First-principles data

* N on O's site in amorphous In-Ga-Zn oxide (In:Ga:Zn = 5:1:6), at an O site originally bonded to Ga at 1.82 Å, In at 2.15 Å, In at 2.16 Å: DD-PBE0 (remark: a learned potential made the glass; not checked against measurements, and a related check on crystals missed; one site in one model; may include the glass's own relaxation) (1+/1-) charge transition level below the CBM 0.49 eV, (1+/1-) charge transition level above the VBM 2.47 eV
* TiO₂:Sn (α-PbO₂ structure, 1 Sn_Ti in the 16-f.u. cell), stress-free: PBEsol (remark: the same calculation in r2SCAN+rVV10 missed its lab check; these methods wrongly put other TiO2 phases below rutile; the α-PbO2-type cell's phonons weren't tested) relative phase energy E − E(rutile) -25.8 meV per formula unit
* *Zn(C₂H₅)F → *Zn(C₂H₅) + *F over Ir(111): rev-vdW-DF2 (remark: this method puts whole depositions too far uphill) Δ_rE for separately adsorbed species 0.19 eV
* amorphous indium gallium oxide with an atomic In:Ga ratio of 3:1, In atom (bonded to 4 O at 1.97 to 2.10 Å), defect-free, quenched sample 4: LAK on r2SCAN geometries (remark: such values missed their lab check, which had only other elements; a learned potential made the glass) indium-115 quadrupolar coupling C_Q -298 MHz
* the reaction SiH2CH3* → SiHCH3* + H* on Si-terminated Mo5Si3(110): harmonic transition-state theory on RPBE//rev-vdW-DF2 (remark: the barrier may be too low, as DFT didn't follow the whole path) log10 of the rate constant of the forward reaction in s⁻¹ at 200 °C 7.6, log10 of the rate constant of the forward reaction in s⁻¹ at 300 °C 8.6, log10 of the rate constant of the forward reaction in s⁻¹ at 400 °C 9.2, log₁₀(k_−1/s⁻¹), reverse step, per site with θ = 1 for each reacting adsorbate, T = 300 °C 8.2
* an interstitial N2 molecule in amorphous In-Zn oxide (In:Zn = 1:2), at a site beside a void where it rests at charge 0 as an N2 molecule, with N bonded to no metal, and N bonded to In at 2.45 Å, Fermi level at the conduction band minimum, against N2 gas: HSE06 (remark: a learned potential made the glass; not checked against measurements; without dispersion; one site in one model) E^f (q = 0) 1.61 eV
* interstitial boron at the coincidence boundary between RuAl(110) and the Ti-terminated TiN(111) surface, most stable site, one solute atom per 1.64 nm², matched at 13:21 surface cells, rotated by 11.3°, TiN strained by 1.7% and -1.2%: r2SCAN (remark: an idealized interface, with no sites tried inside the TiN) smallest B-Al spacing around the B solute 2.05 angstrom, smallest B-Ru spacing around the B solute 2.09 angstrom, smallest B-Ti spacing around the B solute 2.19 angstrom, QTAIM charge of the B solute -1.79 e, Hirshfeld magnetic moment of the B solute 0.00 μ_B, atomic volume of the B solute (Voronoi) 9.5 Å3
* gas-phase dissociative ionization e⁻ + AlMe(OMe) → AlMe⁺ + OCH3 + 2 e⁻: ωB97M-V//ωB97X-D3(BJ) (remark: not checked against measurements) 0 K thermochemical limit for the reaction 10.92 eV